| Crystal | Symmetry | Case | Theory | Remark | Result |
|---|---|---|---|---|---|
| Zr<sub>4</sub>AgAl<sub>3</sub> intermetallic | Pmmm | - | SOGGA | - | DOS within ~0.2 eV of E<sub>F</sub> 0.769 states/eV per atom |
| AsCa<sub>4</sub>ClSSe | I-4m2 | uniaxial strain ε = +0.5% along [100] | PBEsol | - | calculated energy band gap 1.2 eV |
| Ca<sub>3</sub>Mg intermetallic | P-6m2 | - | LDA | - | formation enthalpy 0.0 eV per atom |
| In2SnBi2 | C2/m | - | mBEEF | doubtful | DOS within ~0.2 eV of E<sub>F</sub> 0.349 states/eV per atom |
| ordered HgS<sub>0.5</sub>Te<sub>0.5</sub> | P3m1 | - | Hartree-Fock | - | calculated energy band gap 4.9 eV |
| F<sub>3</sub>O<sub>3</sub>Rb<sub>3</sub>Te | R3 | - | MS0 | - | mean atomic volume 19 Å³ per atom |
| CrC | Fm-3m | +0.8% biaxial strain in the (110) plane | HSE06 | without LO-TO splitting | highest phonon wavenumber at q = 0 (without LO–TO splitting) 491 cm-1 |
| Hg<sub>2</sub>S<sub>5</sub>SeZn<sub>4</sub> | R3m | - | LDA | - | hole conductivity effective mass (directional harmonic mean) 0.230 m₀ |
| NiWO4 | P2/c | - | HSEsol | not the ground state | magnetic moment 0.3 μB per atom |
| InS<sub>3</sub>Sb | C2/m | - | PET-OMAD-S+D3(BJ) (machine-learned potential) | - | mean atomic volume 22 Å³ per atom |
| Hf<sub>3</sub>Au<sub>6</sub>Zn<sub>2</sub>Ga intermetallic | Immm | cell parameters taken from Hf<sub>3</sub>Rh<sub>6</sub>Zn<sub>2</sub>Ga | MACE-MPA-0 (machine-learned potential) | - | frequency of the lowest Γ-point optical mode (negative values denote imaginary frequencies) -28.83 cm-1 |
| AuBiOSe | Cmme | cell parameters taken from AuBiOS | r2SCAN | without LO-TO splitting | highest phonon wavenumber at q = 0 (without LO–TO splitting) 421 cm-1 |
| ordered Al<sub>0.5</sub>Ga<sub>0.5</sub> | Cm | - | HSE06 | - | DOS within ~0.4 eV of E<sub>F</sub> 0.142 states/eV per atom |
| AgBHg<sub>2</sub>Se<sub>4</sub> | I-4 | biaxially strained by +1.6% in the (001) plane | optPBE-vdW | - | elastic strain energy 1.693 meV per atom; mean biaxial stress (tension positive) 0.670 GPa |
| Co7Ag | Fm-3m | - | PBEsol+DMFT | - | maximum dynamically screened moment of a d shell in the paramagnetic state 1.067 μ_B; largest equal-time local magnetic moment of any d shell 1.707 μ_B; ratio of the quasiparticle effective mass to the band mass 3.151 |
| RuSi | Pnma | - | PBEsol | - | mean atomic volume 13 Å³ per atom |
| BaCN<sub>2</sub> | R-3m | biaxially strained by -1% in the (0001) plane | PBEsol | - | elastic strain energy 1.047 meV per atom; mean biaxial stress (tension positive) -0.734 GPa |
| TiIrPtFe intermetallic | Pmmm | - | r2SCAN | doubtful; without LO-TO splitting | highest phonon wavenumber at q = 0 (without LO–TO splitting) 250 cm-1 |
| Ta2Se3 | P21/m | - | PBEsol+SOC | - | DOS within ~0.2 eV of E<sub>F</sub> 0.408 states/eV per atom |
| Lu3InS | Pm-3m | - | WC | - | DOS within ~0.2 eV of E<sub>F</sub> 0.471 states/eV per atom |
| ordered Hf<sub>0.5</sub>Ti<sub>0.5</sub>Au | P4mm | - | r2SCAN | - | mean atomic volume 18 Å³ per atom |
| Ca<sub>2</sub>O<sub>6</sub>SrTe | R-3 | - | HSE06 | - | calculated energy band gap 5.3 eV |
| HfW intermetallic | P2<sub>1</sub>/m | - | TM | - | mean atomic volume 18 Å³ per atom |
| La<sub>4</sub>S<sub>3</sub>SeTe<sub>3</sub> | C2 | - | vdW-DF-cx | - | formation enthalpy -1.9 eV per atom |